Compound  System  Functional  Remark  Result
4H-SiC(0001), with one OH on each top Si atom  ordered monolayer of the silanetriol C11H26O4Si (O-H* + R-Si(OH)3 → O-Si(OH)2R* + H2O, R = 11-hydroxyundecyl), 4.07 molecules per nm², 1 per cell  rev-vdW-DF2  not checked against measurements; on the hexagonally stacked one of this polytype's two terraces; the silanes aren't cross-linked  reaction energy per molecule relative to the uncoated surface and gas-phase molecules (negative = favorable) -1.34 eV; area-normalized reaction energy with respect to the uncoated substrate and the vapor (negative values favorable) -5.5 eV/nm²
bare Al(111) surface  ordered monolayer of the alkyne C10H18 (R-C≡CH → RCC* + ½ H2, R = octyl), 4.84 molecules/nm², 1 per cell  optB88-vdW on rev-vdW-DF2 geometries  not checked against measurements; a thicker slab binds a little more weakly  reaction energy per molecule relative to the uncoated surface and gas-phase molecules (negative = favorable) -1.41 eV
rutile TiO₂, clean (110) surface  ordered monolayer of the thiol C12H23F3S (R-SH → RS* + H*, R = 12,12,12-trifluorododecyl, H* on a surface anion), 3.49 molecules/nm², 2 per cell  optB88-vdW on rev-vdW-DF2 geometries  not checked against measurements; sensitive to the slab's thickness  reaction energy per molecule relative to the uncoated surface and gas-phase molecules (negative = favorable) -2.19 eV
bare (101̄0) surface of GaN  ordered monolayer of the carboxylic acid C19H38O2 (R-COOH → RCOO* + H*, R = octadecyl, H* on a surface anion), 4.06 molecules/nm², 2 per cell  BEEF-vdW on rev-vdW-DF2 geometries  not checked against measurements  reaction energy per molecule relative to the uncoated surface and gas-phase molecules (negative = favorable) -4.07 eV